Crystal; Space group; System; Theory; Result
Ca2Mg2Cu6Zn9; R-3m; spin-orbit: if heavy; DFT-r2SCAN; "ρ_ph(300 K) along the best-conducting direction (r2SCAN, SOC-corrected where applicable) 12.03 μΩ cm; resistivity along the most resistive direction divided by that along the least resistive (r²SCAN, any spin-orbit correction included) 1.06; phonon-limited resistivity at 77 K from the Ziman formula (r2SCAN, including any spin-orbit correction) 2.16 μΩ cm; Drude relaxation time at 300 K (r2SCAN, with any spin-orbit correction) 13.9 fs; ħω_p (r2SCAN, incl. any SOC correction) 5.29 eV; electrical resistivity of a square nanowire 8 nm wide at 300 K (r2SCAN, with any SOC correction) 26.3 μΩ cm"
TlBaAlTa2Si2O12; P2_12_12_1; -; DFT-r2SCAN; computed band-gap energy 4.6 eV